Computed values

Fr4TlBr5 (R-3m) by r2SCAN+rVV10 → total magnetic moment per atom 0.00 μB per atom
SrPtIn4 (Cmcm) by r2SCAN meta-GGA → ΔHf -0.61 eV per atom